DFT results

Within DFT-r2SCAN, In2CrF5 (Cmcm, No. 63) is found to have a calculated band gap on the k-point mesh, which may exceed the true gap (0 if below 0.1 eV) of 2.11 eV.
Within DFT-PBEsol, In2Al4NSb5 (P3m1, No. 156) (at 1.5 GPa) is found to have a volumetric strain of -2.718 %.
ordered Sn0.5Si0.5O2 (P2_1, No. 4) (+2.4% uniaxial strain parallel to [100]) was studied in DFT-r2SCAN, where its lattice constant a equals 5.450 angstrom, its lattice parameter b equals 4.241 angstrom, its c lattice constant equals 7.689 angstrom, its D_calc equals 3.940 g/cm³, its average nearest-neighbor distance equals 1.736 angstrom and its d_min(Si–first shell) equals 1.613 angstrom.
WGeSi2O8 (C2/m, No. 12) (+0.5% uniaxial strain parallel to [010]) was studied in DFT-PBEsol, where its strain energy equals 0.246 meV per atom and its axial stress under uniaxial loading (tensile positive) equals 2.019 GPa.
Within DFT-PBE, TaWMoN3 (R3) (-1.5% biaxial strain in the (0001) plane) is found to have a calculated energy gap of 0.00 eV.
ordered Ga0.5Al0.5N (P3m1, No. 156) was studied in DFT-PBE, where its lattice constant a equals 3.173 angstrom, its c lattice constant equals 5.146 angstrom, its D_calc equals 4.615 g/cm³, its average nearest-neighbor distance equals 1.923 angstrom, its d_min(Ga–first shell) equals 1.952 angstrom and its largest Ga–ligand distance in the first coordination shell equals 1.985 angstrom.
Cd2SSe (P3m1) (+2.25% biaxial strain in the (0001) plane) was studied in PBE+D3(BJ) (remark: without LO-TO splitting), where its ω_max(Γ) equals 255 cm⁻¹.
ordered SrZr0.5Ti0.5O3 (Amm2, No. 38) was studied in PBE+rVV10L, where its reciprocal of the direction-averaged inverse hole effective mass equals 1.394 m_0.
FePS3 (C2/m) was studied in rVV10, where its E_f equals -0.34 eV/atom.
Within vdW-DF-cx, NbMoSe2Te2 (P-6m2, No. 187) (remark: doubtful: the average over energy may be far from the value at the Fermi level itself, and can even change the other way) is found to have a density of states within about 0.2 eV of the Fermi energy of 0.768 states/eV per atom.
PtIr2NiSi4 (Pm, No. 6) was studied in PET-OMat-S (machine-learned potential), where its bulk elastic modulus equals 189 GPa.
CdSnO2 (P4mm, No. 99) was studied in DFT-HSE06, where its calculated energy gap equals 0.81 eV.
K2Mg2SbBi (P4mm, No. 99) was studied in DFT-PBE (remark: doubtful), where its ε∞ (isotropic average) equals 9.347.
Within PET-OMat-S (machine-learned potential), CoSnF6 (Fm-3m) is found to have a minimum optical phonon frequency ω_min at the Γ point (imaginary modes negative) of -55.57 cm⁻¹.
W2S3Se (Pm) was studied in rev-vdW-DF2, where its calculated energy gap equals 0.87 eV.
Cu3Au-type Pt3Mn (FM) was studied in DFT-PBE, where its E_f equals -0.33 eV/atom.